Calculated properties

Q: What does our DFT code (PBE, 216 sites) and PyCCE give for NV⁻ in (+0.1, +0.1, 0)%-strained diamond with a back-site Si impurity and ¹³C and ²⁹Si isotope fractions of 0.53% and 10% respectively?
A: The Fermi contact interaction for carbon-13 at C1 is 129 MHz, the nuclear-spin quantum memories per color center is 0.278, the spin dephasing time T2* is 3.58 µs and the spin coherence time T2 is 1.83 ms.

Q: What does VASP (HSE06) and PyCCE give for VV⁰ in 3C-SiC with side Sn and back Sn, 2% ¹³C and 2.5% ²⁹Si?
A: The Fermi contact interaction for carbon-13 at C1 is 149 MHz, the nuclear-spin quantum memories per color center is 0.402 and the spin dephasing time T2* is 2.20 µs.